Calculated properties

Formula, Space group, Method, Remark, Result, observed
monoclinic Ga₂SnCl₈, C2/m, HSE06, -, calculated minimum direct band gap 4.52 eV; bandgap calculated with spin–orbit coupling (SOC) 4.28 eV; calculated smallest direct gap including spin–orbit coupling (SOC) 4.41 eV, -
Zn2SiO4-III, Pnma, HSE06, -, calculated minimum direct band gap 4.71 eV; bandgap calculated with spin–orbit coupling (SOC) 4.71 eV, "Zn2SiO4 (willemite, R-3): band gap 5.4 eV"
monoclinic Ba₂SiSe₃S, P2₁/m, r2SCAN+rVV10, -, calculated minimum direct band gap 2.90 eV, -
trigonal KTmMgBr₆, P3̄1c, r2SCAN+rVV10, 4f levels left out, calculated minimum direct band gap 5.07 eV, -